Compound & Space group & Method & Net magnetic moment [μB/atom] \\
\hline
AgCu9Be5Si5Te20 & I-4 & r2SCAN+rVV10 & 0.00 \\
α-Na2MoO4 & - & DFT (r2SCAN) & 0.00 \\